DFT results

Compound & Space group & System & Theory & Remark & Result & experimental value \\
\hline
ZnBeTe₂ & No. 31 & - & r²SCAN and r²SCAN+rVV10 & - & highest polar LO phonon frequency 487 1/cm & - \\
LiCo₅S₈ & No. 216 & - & r2SCAN & - & Li RMS displacement per axis at 0 K 0.082 Å; Co RMS displacement per axis at 0 K 0.040 Å; S RMS displacement per axis at 0 K 0.047 Å & - \\
triclinic Ag₂Mo₂O₇ & - & - & r2SCAN & - & E_hull 0.0 meV per atom; crystal binding energy relative to isolated atoms 4.95 eV per atom; ρ_calc 5.90 g/cm³ & - \\
AgGaAl₄S₈ & No. 111 & - & r2SCAN & - & maximum e_33 over all directions 0.16 C/m²; effective d_33 along the optimum direction 3.0 pC/N; maximum shear piezoelectric coefficient d 6.2 pC/N; magnitude of the piezoelectric charge constant under hydrostatic pressure 0.0 pC/N; effective g_33 along the optimum direction 45.4 mV m/N; maximum k_t² 0.5 % & - \\
Nd₂O₂S & No. 164 & - & r2SCAN & without LO-TO splitting & ω_max(Γ) 428 1/cm & - \\
MnNbF₆ & No. 2 & - & r²SCAN+U and HSE06 & - & ε_∞ 2.28; ionic permittivity 4.95; refractive index 1.51; optical birefringence 0.024; reflectivity below the band gap 0.041; optical polarizability 8.47 Å³ per formula unit & - \\
CaZnCoF₆ & No. 163 & - & r²SCAN+U & - & Ca RMS displacement per axis at 0 K 0.048 Å; Zn RMS displacement per axis at 0 K 0.044 Å; Co RMS displacement per axis at 0 K 0.044 Å; F RMS displacement per axis at 0 K 0.065 Å & - \\
AgAlGeO₄ & No. 82 & - & r2SCAN & signs depend on the cell's orientation & lattice-mediated part of the Pockels coefficient r13 2.27 pm/V; lattice-mediated part of the Pockels coefficient r51 1.04 pm/V; lattice-mediated part of the Pockels coefficient r63 -0.32 pm/V; lattice-mediated part of the Pockels coefficient r41 -0.31 pm/V & - \\
AgBS₂ & No. 4 & - & HSE06 & - & ε_∞ 5.51; refractive index 2.35; optical birefringence 0.340; reflectivity below the band gap 0.162; optical polarizability 11.0 Å³ per formula unit & - \\
HgGa₄As₄Se & No. 160 & n-type carriers & r²SCAN+SOC & The undoped crystal's own electrons and holes change the coefficient by 10 μV/K or more up to 10¹⁸ per cm³ at 900 K, and the second set's often at heavier doping and lower temperature too. Those values hang on the gap, and on giving electrons and holes the same relaxation time. r2SCAN usually makes a gap too narrow. HSE06 gives these bands a gap of 0.90 eV & thermoelectric power at 300 K and a carrier density of 1e+18 cm⁻³ -124 uV/K; thermoelectric power at 300 K and a carrier density of 1e+19 cm⁻³ -39 uV/K & - \\
Cs2Al2As2O7 & Imm2 & - & r2SCAN & signs depend on the cell's orientation & SHG coefficient d31 1.32 pm/V; SHG coefficient d32 -1.10 pm/V; SHG coefficient d33 0.47 pm/V & - \\
SrTaF7 & P21/m & electrons & HSE06+SOC & The electrons are so heavy that they may hop rather than move in bands, which the calculation assumes & thermoelectric power at 600 K and a carrier density of 1e+18 cm⁻³ -836 uV/K; thermoelectric power at 600 K and a carrier density of 1e+19 cm⁻³ -638 uV/K; thermoelectric power at 600 K and a carrier density of 1e+20 cm⁻³ -439 uV/K; thermoelectric power at 600 K and a carrier density of 1e+21 cm⁻³ -239 uV/K & - \\
chalcopyrite BeSiAs₂ & - & - & r2SCAN & - & maximum e_33 over all directions 0.20 C/m²; effective d_33 along the optimum direction 1.3 pC/N; maximum shear piezoelectric coefficient d 2.3 pC/N; magnitude of the piezoelectric charge constant under hydrostatic pressure 0.0 pC/N; effective g_33 along the optimum direction 13.9 mV m/N; maximum k_t² 0.2 % & - \\
Cs₂MgH₄ & No. 139 & p-type transport & HSE06+SOC & - & thermoelectric power at 300 K and a carrier density of 1e+18 cm⁻³ 657 uV/K; thermoelectric power at 300 K and a carrier density of 1e+19 cm⁻³ 459 uV/K; thermoelectric power at 300 K and a carrier density of 1e+20 cm⁻³ 266 uV/K; thermoelectric power at 300 K and a carrier density of 1e+21 cm⁻³ 102 uV/K & - \\
Fe₂Al₄Si₅O₁₈ & No. 66 & - & HSE06 & - & ε_∞ 2.38; refractive index 1.54; optical birefringence 0.016; reflectivity below the band gap 0.046; optical polarizability 29.8 Å³ per formula unit & refractive index 1.57 (sekaninaite, orthorhombic, at 589 nm) \\
defect chalcopyrite HgAl₂Te₄ & - & - & r²SCAN+SOC & - & Seebeck coefficient S of the undoped material at 600 K -541 uV/K; Seebeck coefficient S of the undoped material at 900 K -401 uV/K & - \\